DFT results

[r2SCAN+rVV10] Ba4W2SO7 [C2/m]: formation energy = -2.47 eV/atom
[BEEF-vdW] IrCo3Ni3 [R3m]: net magnetic moment = 1.05 μB/atom
[SevenNet-0 (machine-learned potential)] LaAuAl [P-6m2]: volume = 24.5 Å³/atom
[r2SCAN meta-GGA] CaCdGe2As4 [P1]: volume = 25.3 Å³/atom
[r2SCAN meta-GGA] magnesium metagermanate ilmenite: hole mass (harmonic mean over directions) = 1.935 m_e
[MS2] MgIrAgIn [P-43m]: density of states within about 0.4 eV of the Fermi level = 0.357 states/eV per atom
[MACE-MPA-0 (machine-learned potential)] K2CdGe [Cmcm]: volume = 34.1 Å³/atom
[r2SCAN meta-GGA] LaAg6Si2 [P4/mmm]: density = 8.296 g/cm³, mean distance to the nearest neighbour = 2.678 Å, lattice constant a = 4.303 Å, lattice constant c = 9.105 Å, mean distance from the La site to its 16 nearest neighbours = 3.327 Å
[SOGGA11] InAl4P4N [Imm2]: shear modulus (Hill average) = 40.52 GPa, Young's modulus (Hill average) = 106.6 GPa, Poisson's ratio (Hill average) = 0.316, Vickers hardness (empirical estimate) = 6.118 GPa, longitudinal speed of sound in a polycrystal = 6.922 km/s
[PBEsol+DMFT] double perovskite LiLa2RuO6: calculated band gap = 1.09 eV
[HSE06 hybrid DFT] Sc2RuPd [Fm-3m]: density of states within about 0.2 eV of the Fermi level = 0.241 states/eV per atom, mean Fermi velocity = 6.668 10⁵ m/s
[HSE06+D3(BJ)] europium(III) oxybromide [P4/nmm], under uniaxial strain of +1.6% in the [001] direction (remark: doubtful): calculated band gap = 2.25 eV